Calculated properties

tetragonal LiMoO₂ (001) in I4₁/amd; r2SCAN+U; ionization potential (IP): 3.38 eV
Th3Sb3As in R3c, (11-20) surface; r2SCAN+rVV10; ionization potential (IP): 4.84 eV